According to LC-ωPBE-D3(BJ)/SMD//B3LYP-D4, Si-O bond cleavage in Si(OH)2-O of ring Si(OH)2O(SiH2O)4 by H2F3⁻ in water (SiO2 cluster model) (1 M etchant, 3 more waters treated explicitly, associative channel) (remark: this method missed its lab check; the change with temperature is unreliable) has a log10 of the Eyring rate per bond in s⁻¹ (80 °C, 1 mol/L of etchant) of 4.3. According to r2SCAN+rVV10, cyclopentadienyldicarbonylcobalt(I) on bare Pd(111) (0.95 intact molecules per nm²) (remark: this method missed its lab check) has an adsorption energy (negative if bound) of -2.98 eV. At the rev-vdW-DF2 level, a parallel bilayer of CdCl2 on GaSe in AbbA CaB stacking (sites lettered from the bottom, anions in capitals, strained to a common lattice) (remark: not checked against measurements) shows an electrostatic potential step (vacuum above minus below) of 41.3 mV, an interlayer shear mode of rigid layers of 14.7 cm-1 and an interlayer breathing mode of rigid layers of 28.0 cm-1. According to r2SCAN with semicore states, an O atom (bonded to 3 In and 1 Zn at 2.04 to 2.21 Å) in amorphous In-Ga-Zn-O (In:Ga:Zn = 5:1:3) (defect-free, melt-quenched sample 5) (remark: such values missed their lab check; a learned potential made the glass) has a quadrupole coupling C_Q of ¹⁷O of 2.13 MHz. At the ωB97M-V/C-PCM//B3LYP-D4 level, breaking of the Si–O bond in the SiO2 model compound Si(OSiH3)2(OH)-OSiH3 by HF combined with HCl under aqueous conditions (3 additional explicit water molecules, 1 M preassociated etchant, associative pathway) (remark: this method missed its lab check) shows a Gibbs energy of the second intermediate relative to the separated reactants (adduct, 25 °C) of 61.6 kJ/mol and a Gibbs energy of the third transition state relative to the separated reactants (H transfer, 25 °C) of 62.0 kJ/mol. According to PBEsol on HSE06 geometries, lanthanum on the hafnium site complexed with tantalum on the hafnium site in ordered Hf0.5Zr0.5O2 in Pc (polar orthorhombic phase, Hf and Zr in alternate (001) planes, charge -1, spin 1/2, about C1 symmetry, nucleus: Zr with 7 O at 2.04 to 2.26 Å, 3.45 Å from the atom with the most spin) (remark: hardly checked against measurements for such a metal; the isotropic part is numerically unsure by about 3 MHz; the isotropic part lacks core polarization) has an isotropic ⁹¹Zr hyperfine coupling a of -6.99 MHz. At the B2GP-PLYP-D3(BJ)//ωB97X-D3(BJ) level, the gas-phase dissociative ionization e⁻ + Zr(NMe2)3(OSiH3) → Zr(NMe2)2(OSiH3) + NMe2⁺ (rearranged) + 2 e⁻ (remark: not checked against measurements) shows a thermochemical threshold energy at 0 K of 9.62 eV. At the PBEsol ΔSCF on r2SCAN+rVV10 geometries level, an O atom (bonded to O, and to 2 Ga of the surface) of intact adsorbed O2 on GaAs(110) (clean surface) (θ = 0.74 nm⁻²) (remark: not checked against measurements; a bond of the surface opens; less sure, as electrons probably drifted into a level that the hole pulls down) shows a core-level O 1s binding-energy shift (relative to O bonded to 2 H in gaseous H2O) of -3.24 eV. At the rev-vdW-DF2 level, the band of the bend of NH bonded to two Si (the lower in wavenumber of 2 such; 3 modes per cell) at the reacting site before the step N-H* + HfI4 → N-HfI3* + HI on β-Si3N4(0001) with NH2 and NH coverages of 6.0 and 6.0 nm⁻² (1.5 nm² per periodic cell) (remark: not checked against measurements) shows an infrared intensity (per cell, field normal to the surface) of 0.4 km/mol. At the DD-RSH-CAM level, Cd on Al's site in Al7BN8 in Cm (an ordered alloy, on the 4b site with 4 N neighbours at a mean 1.90 Å) (remark: this charge state isn't settled) shows a distance from the Cd atom to its nearest neighbour, N (charge -3) of 2.12 Å and a displacement of the Cd atom from the lattice site (charge -3) of 0.08 Å. At the r²SCAN level, an In atom (bonded to 5 O; 2.48 Å from the defect) at an O vacancy holding one H (charge -1; as H on metal; the missing O was bonded to 4 In; nearest metals In at 2.0 Å, In at 2.0 Å, In at 2.5 Å, In at 2.5 Å and Zn at 3.4 Å) in amorphous In-Ga-Zn-O (In:Ga:Zn = 10:1:1) (remark: not checked against measurements; a learned potential made the glass; it may ionize in a larger cell; metals trap two of the electrons, and in HSE06 such forms are almost never as stable as charge +1; without the cell's charged background, about 0.2 eV higher per unit of positive charge; with the core hole its sign may differ) shows an initial-state In 1s binding-energy shift (relative to its element's mean in the defect-free film) of 0.24 eV and an initial-state In 1s binding-energy shift (relative to the same atom without the defect) of 0.21 eV. According to PBE0-D3(BJ)//ωB97X-D3(BJ), the gas-phase reaction Mo(MeCp)(CO)(NO) + SiH3NHSiH3 → MoH(N(SiH3)2)(MeCp)(CO)(NO) (second reactant: a molecular model of an imide bridge; surface modeled: silicon nitride) (remark: not checked against measurements) has an activation enthalpy at 298 K (from separated reactants, singlet path) of -37.4 kJ/mol. At the r²SCAN level, antipolar orthorhombic (Pbca) HfO2 co-doped with 3.12 cat.% Ca and 6.25 cat.% Nb (zero pressure, one Hf29Nb2CaO64 SQS) (remark: not checked against measurements) shows an energy relative to the polar Pca21 phase of -15.7 meV per formula unit. According to HSE06 on r2SCAN geometries, an O atom (bonded to 2 In, 1 Ga and 1 Zn; to 1 In, 1 Ga and 1 Zn without the defect; 2.88 Å from the defect) at an O vacancy (charge +2; the missing O was bonded to 2 In and 2 Zn; nearest metals In at 2.0 Å, In at 2.2 Å, Zn at 2.6 Å, Zn at 2.9 Å and Zn at 3.1 Å) in amorphous In-Ga-Zn-O (In:Ga:Zn = 3:1:1) (remark: such values missed their lab check; a learned potential made the glass; includes a lasting rearrangement of the glass) has a quadrupole coupling C_Q of ¹⁷O of 4.63 MHz. At the LAK on r2SCAN geometries level, an O atom (bonded to 1 In, 1 Ga and 1 Zn; 3.42 Å from the defect) at an O vacancy holding two H (charge +2; as one H on metal and a hydroxyl; the missing O was bonded to 1 Ga and 2 Zn; nearest metals Ga at 1.9 Å, Zn at 2.0 Å, Zn at 2.5 Å, Ga at 3.3 Å and Zn at 3.4 Å) in amorphous In-Ga-Zn-O (In:Ga:Zn = 1:1:2) (remark: such values missed their lab check; a learned potential made the glass) shows a quadrupole coupling C_Q of ¹⁷O of 3.48 MHz. According to r2SCAN ΔSCF on r2SCAN+rVV10 geometries, a surface Hf atom (bonded to 5 O, and to C of the adsorbate; 1.8 Å below the adsorbate-free surface's top heavy atom) beside intact adsorbed CF2 on hydroxylated monoclinic HfO2(-111) surface (2.3 terminal OH/nm², 2.3 bridging OH/nm²) (θ = 0.76 nm⁻²) (remark: its lab check passed, but had no case like this; its calibration, in a metal, may not carry over; at best metastable, as a reacted form is lower; a bond of the surface opens; less sure for a transition metal in a compound) has a core-level Hf 4f7/2 binding energy (from the vacuum level of the adsorbate-free surface, calibrated to one measured line) of 21.28 eV. According to r²SCAN, an α-In2Se3-type monolayer of AlGaTe3 (Te-Al-Te-Ga-Te from the bottom) (relaxed from a polar start, fourfold metal below and sixfold above) (remark: not checked against measurements; the polar form is unstable; another form is lower than the polar one) has a lattice constant of 4.118 Å, a thickness between its outer atomic planes of 6.89 Å, a height of the middle anion above the metals' mean of 0.395 Å, an out-of-plane 2D polarization (positive upward) of -8.52 pC/m and an electrostatic potential step (vacuum above minus below) of -0.963 V. According to HSE06//r2SCAN+rVV10, a single Ru adatom on monolayer 1T-PtSe2 (remark: the same calculation in r2SCAN+rVV10 missed its lab check on barriers; may depend on the cell and k-mesh) has a hopping diffusion barrier in the easiest direction of 0.756 eV. At the r²SCAN level, an O atom (bonded to 2 Ga and 1 Zn; 3.74 Å from the defect) at interstitial H (charge -1; as H on metal; nearest metals Zn at 1.7 Å, Ga at 1.7 Å, Ga at 2.6 Å, Ga at 2.6 Å and Ga at 3.3 Å) in a-GaZnO (Ga:Zn = 5:1) (remark: not checked against measurements; a learned potential made the glass; usually not the lowest form at this charge; without the cell's charged background, about 0.2 eV higher per unit of positive charge; with the core hole its sign may differ) shows an initial-state O 1s binding-energy shift (relative to its element's mean in the defect-free film) of -0.04 eV and an initial-state O 1s binding-energy shift (relative to the same atom without the defect) of -0.13 eV. At the DFT-LDA level, Sn-doped SrHfO3 perovskite (6 Sn replacing Hf per 8 f.u.) (single SQS, zero stress, space group P-1, pseudocubic axes a ≤ b ≤ c) (remark: the same calculation in r2SCAN+rVV10 missed its lab check) shows a soft-mode frequency along a of 143 cm-1, a soft-mode frequency along b of 152 cm-1, a soft-mode frequency along c of 156 cm-1, a soft-mode share of the ionic permittivity along a of 0.25, a soft-mode share of the ionic permittivity along b of 0.12 and a soft-mode share of the ionic permittivity along c of 0.10. At the ωB97M-V//ωB97X-D3(BJ) level, the bimolecular gas-phase insertion step SiCl2 + CuI → Cu(SiCl2I) shows a Eckart tunneling factor at the highest transition state (100 °C) of 1, a Eckart tunneling factor at the highest transition state (200 °C) of 1, a Eckart tunneling factor at the highest transition state (300 °C) of 1 and a Eckart tunneling factor at the highest transition state (400 °C) of 1. At the r2SCAN+rVV10 level, rock-salt AlN co-doped with 16.7 at.% Be and 16.7 at.% Zr (cation basis) (zero pressure, one Al32Be8Zr8N48 SQS) (remark: this method missed its lab check) shows an energy relative to the wurtzite phase of 241.6 meV per formula unit. According to HSE06-D3(BJ) on r2SCAN+rVV10 geometries, one F atom on free-standing monolayer h-BN with a six-atom hole (one ring) (remark: barely checked against measurements) has a binding energy (at its deepest site, against the free atom, positive if bound) of 5.17 eV, an energy relative to ½ F2 (at its deepest site) of -4.41 eV and an energy relative to an adatom on the pristine sheet (at its deepest site) of -4.08 eV. According to HSE, cadmium on the tin site in rutile tin dioxide in P42/mnm (charge +1, spin 3/2, about C1 symmetry, nucleus: O with 2 Sn at 2.02 to 2.06 Å and 1 Cd at 2.14 Å, 2.76 Å from the atom with the most spin) has an isotropic ¹⁷O hyperfine coupling a of -11.9 MHz, an axial ¹⁷O hyperfine coupling b (A∥ = a + 2b) of -11.2 MHz, a quadrupole coupling eQVzz/h of ¹⁷O of 8.28 MHz, a field-gradient asymmetry η of 0.22, a net spin on the atom (in its Voronoi cell) of 0.205 electrons and a net s spin on the atom (in its PAW sphere) of 0.006 electrons. At the rev-vdW-DF2 level, Hf in place of one Si atom 4.5 Å below the Mo/Si-terminated tetragonal MoSi2(110) surface (remark: this method missed its lab check on pure metals) shows a substitution energy (Hf taken from solid Hf, Si returned to solid Si) of 1.51 eV. According to G0W0@ωB97X-D3(BJ)//ωB97X-D3(BJ), gaseous Fe(CO)3(CNMe) (name: tricarbonyl(methyl isocyanide)iron) (remark: not checked against measurements; a ground state's spin is unsure) has a binding energy of occupied level 7 (counted from the highest, with levels of like energy grouped) of 13.7 eV, a binding energy of occupied level 8 (counted from the highest, with levels of like energy grouped) of 13.8 eV, a binding energy of occupied level 9 (counted from the highest, with levels of like energy grouped) of 13.9 eV, a binding energy of occupied level 10 (counted from the highest, with levels of like energy grouped) of 14.0 eV, a binding energy of occupied level 11 (counted from the highest, with levels of like energy grouped) of 14.9 eV and a binding energy of occupied level 12 (counted from the highest, with levels of like energy grouped) of 15.1 eV. According to DD-PBE0, a-Sn-Zn-O (Sn:Zn = 1:1) containing an H_i defect (mean value over the sites) (remark: a learned potential made the glass; not checked against measurements; in r2SCAN it would probably ionise first at some sites) has a lowest single-hop barrier (charge -1, H moves among the metals) of 0.97 eV. According to r2SCAN with semicore states, an O atom (bonded to 3 In at 2.06 to 2.13 Å) in a-InZnO (In:Zn = 5:1) (defect-free, melt-quenched sample 7) (remark: such values missed their lab check; a learned potential made the glass) has a quadrupole coupling C_Q of ¹⁷O of 4.87 MHz. According to r2SCAN ΔSCF, an In atom (neighbours O at 2.12, 2.14, 2.16, 2.18, 2.19 and 2.19 Å; nearest metal Ga at 2.95 Å) in amorphous In-Ga-Zn-O (In:Ga:Zn = 3:2:1) (defect-free, melt-quenched sample 3) (remark: not checked against measurements; a learned potential made the glass) has a core-level In 3d binding-energy shift (relative to its element's mean in the defect-free film) of -0.51 eV. According to HSE, interstitial W inside the layer in free-standing monolayer 2H-MoS2 (remark: the same atoms are lower as another defect; such values missed their lab check) has a transition level above valence band (+1/0) of 0.35 eV, a transition level below conduction band (+1/0) of 1.87 eV, a transition level relative to the vacuum level (+1/0) of -6.02 eV, a transition level above valence band (0/-1) of 2.36 eV, a transition level below conduction band (0/-1) of -0.13 eV and a transition level relative to the vacuum level (0/-1) of -4.02 eV. At the PBEsol on r2SCAN+rVV10 geometries level, a free-standing Hf0.5Zr0.5O2 slab (parent phase: monoclinic P21/c, orientation: (-111), cation layers: 6) (Hf and Zr in alternate planes, with 2 H2O taken up on each face, doped with 2 Y for Hf and 1 O vacancy per 44 Å² cell, dopants in the middle layers) (remark: not checked against measurements; sensitive to the arrangement of H; its sign can depend on which middle layer the dopants took) shows a change on doping in the vacuum-level step (face with the higher vacuum level before doping minus face with the lower vacuum level before doping) of -0.18 eV. At the HSE06 ΔSCF on r2SCAN+rVV10 geometries level, a surface Si atom (bonded to 3 Si, and to O of the adsorbate; 2.0 Å below the adsorbate-free surface's top heavy atom) beside reacted H2O2 (split into 2 × OH (on Si)) on (110) face of silicon whose topmost atoms each carry a single hydrogen atom (θ = 0.80 nm⁻²) (remark: other products may be lower) shows a core-level Si 2p3/2 binding energy (from the vacuum level of the adsorbate-free surface, calibrated to one measured line) of 104.71 eV and a core-level Si 2p3/2 binding-energy shift (relative to the substrate's own line) of 0.75 eV.